First-principles data

Q: What does PBEsol on HSE06 geometries give for a Cd substitutional on Si (Cd_Si) in 4H-SiC (4H polytype, charge -1, spin 1/2, on the hexagonal site of Si, about C1 symmetry, nucleus: C with 4 Si at 1.87 to 1.89 Å, 6.41 Å from the atom with the most spin)?
A: The isotropic ¹³C hyperfine coupling constant is 6.23 MHz, the axial component b of the carbon-13 hyperfine tensor (A∥ = a + 2b) is 6.66 MHz and the N↑ − N↓ in the atom's Voronoi cell is 0.058 electrons.

Q: What does transition-state theory on r2SCAN+rVV10 give for the reaction Et* + H* → C2H6 (ligand's removal by adsorbed hydrogen; following C2H6 → Et* + H*) on bare W(110) (1.13 nm² cell) (remark: not checked against measurements)?
A: The log k (base 10, s⁻¹), 100 °C is -8.6, the log k (base 10, s⁻¹), 200 °C is -3.7, the log k (base 10, s⁻¹), 300 °C is -0.4 and the log k (base 10, s⁻¹), 400 °C is 1.8.

Task: estimate the r2SCAN ΔSCF on r2SCAN+rVV10 geometries result for an O atom (in C8H21HfO4; bonded to C and Hf; O-C 1.41 Å, O-Hf 1.94 Å; one of 2 alike) of reacted Hf(OEt)4 (turned into C8H21HfO4 (with H from the slab, on Ru)) on H-covered Ru(0001) (θ = 1 ML, fcc sites) (surface coverage 0.63 nm⁻²) (remark: not checked against measurements; other products may be lower).
Answer: core-level O 1s binding-energy shift (relative to O bonded to C and Hf in gaseous Hf(OEt)4, a mean over 4 such atoms, after adding the adsorbate-free surface's work function) -0.95 eV, initial-state part of the O 1s shift (relative to O bonded to C and Hf in gaseous Hf(OEt)4, a mean over 4 such atoms, after adding the adsorbate-free surface's work function) 0.72 eV and final-state (screening) part of the O 1s shift (relative to O bonded to C and Hf in gaseous Hf(OEt)4, a mean over 4 such atoms, after adding the adsorbate-free surface's work function) -1.67 eV

Task: estimate the optB88-vdW//rev-vdW-DF2 result for CHCOH on η2-CuAl(001), Al/Cu termination, axes chosen so that b < c < a (remark: the same calculation in rev-vdW-DF2 missed its lab check).
Answer: E_ad (negative = bound) -2.74 eV and reaction energy to form it from the gases CH₄, H₂O and H₂ 2.69 eV

Task: estimate the binary-encounter-Bethe (BEB) theory on G0W0 levels//ωB97X-D3(BJ) result for gaseous EtCOMe (name: 2-butanone) (remark: not checked against measurements).
Answer: total EI cross section (10 eV) 0.0145 Å², total EI cross section (12 eV) 0.199 Å², total EI cross section (15 eV) 1.00 Å², total EI cross section (20 eV) 3.60 Å², total EI cross section (30 eV) 7.70 Å² and total EI cross section (50 eV) 11.3 Å²

Q: What does RPBE on rescaled r2SCAN geometries give for an unsupported (112̄0) film with a thickness of 0.65 nm, made of MoP (P6̄m2, hexagonal) (slab of 4 atomic layers, ordered O adlayer (5.6 atoms/nm²) on the top surface, 300 K, transport along [0001]) (remark: not checked against measurements; a lower magnetic state may have been missed; functionals differ widely on its moments; very sensitive to the Fermi level)?
A: The width-normalised ballistic conductance for a chemical potential shift of -0.2 eV is 4.65 G₀/nm, the width-normalised ballistic conductance for a chemical potential shift of -0.1 eV is 4.18 G₀/nm, the width-normalised ballistic conductance for a chemical potential shift of +0.1 eV is 4.29 G₀/nm and the width-normalised ballistic conductance for a chemical potential shift of +0.2 eV is 4.80 G₀/nm.

Task: estimate the HSE06 on r2SCAN geometries result for a Zn atom (bonded to 4 O; 2.30 Å from the defect) at an O vacancy holding two H (charge +2; as one H on metal and a hydroxyl; the missing O was bonded to 2 In and 2 Zn; nearest metals In at 2.1 Å, Zn at 2.1 Å, Zn at 2.4 Å, In at 2.8 Å and Zn at 3.0 Å) in amorphous In-Zn mixed oxide with a molar In-to-Zn ratio of 1:2 (remark: such values missed their lab check; a learned potential made the glass).
Answer: ⁶⁷Zn C_Q -27.8 MHz

Task: estimate the rev-vdW-DF2 result for the reaction Al(N(CH3)2)3* → Al(N(CH3)2)2* + N(CH3)2* on Al/Ni-terminated NiAl(110) precovered with 2.4 Me-amd per nm² (1.64 nm² cell, Me-amd: N,N'-dimethylacetamidinate) (remark: the saddle has no imaginary mode on a rigid slab).
Answer: stretched Al-N bond length in the TS geometry (bond breaking) 3.36 Å, net charge on the adsorbate at the saddle point (Bader partitioning) -0.45 e and ZPE difference between transition state and initial state -0.03 eV